Task: estimate the PET-OMAD-S (machine-learned potential) result for orthorhombic SnTaScAs (space group No. 59) (remark: doubtful: it relaxed to a cell whose proportions differ from the given one's by over 8%).
Answer: formation energy per atom -0.46 eV/atom

Q: What does GGA-PBE give for monoclinic AlZr₆Sb (space group No. 12) (remark: doubtful: it includes the strain energy of another functional's geometry)?
A: The formation energy per atom is -0.29 eV/atom.

Q: What does rev-vdW-DF2 give for hexagonal MoReS₄ (space group No. 187)?
A: The formation energy per atom is -0.78 eV/atom.

Q: What does DFT-LDA give for Ge2Ga2Te5 (space group P-3m1)?
A: The formation energy per atom is -0.14 eV/atom.

Task: estimate the PET-MAD-S 1.6 (machine-learned potential) result for Al4GaN5 (space group R-3m).
Answer: formation energy per atom -1.23 eV/atom

Q: What does GGA-PBEsol give for monoclinic InBNSb (space group No. 8) (remark: doubtful: it relaxed to a cell whose proportions differ from the given one's by over 8%)?
A: The formation energy per atom is 0.41 eV/atom.

Q: What does PBE+D3 give for BiSbSe2I2 (space group Pmn21) (remark: doubtful: it includes the strain energy of another functional's geometry)?
A: The formation energy per atom is -0.64 eV/atom.

Q: What does GGA-PBEsol give for B19 TiPt (space group Pmma) (remark: doubtful: it includes the strain energy of another functional's geometry)?
A: The formation energy per atom is -0.92 eV/atom.